Calculated properties

A random substitutional alloy of MnIr₁₋ₓRhₓ (x = 0.5) (Pm-3m) was studied in r2SCAN, where its mean nearest neighbour distances (Mn–Ir) equals 2.63 Å and its mean nearest neighbour distances (Mn–Rh) equals 2.62 Å.

Within r²SCAN+U, a random alloy of Ni2Si0.5Fe0.5O4 (Fd-3m) is found to have a mean nearest neighbour distances (Si–O) of 1.66 Å and a mean nearest neighbour distances (Fe–O) of 1.90 Å.